crystal  space group  system  functional  remark  result
CO2  P4_2/mnm  at p = 2 GPa  r2SCAN+rVV10  doubtful  a-axis lattice constant 3.988 Å; relative volume change -11.49 %
tetragonal SrZrO3  I4/mcm  at 6 GPa  PBEsol  -  conduction-band effective mass 0.71 m_e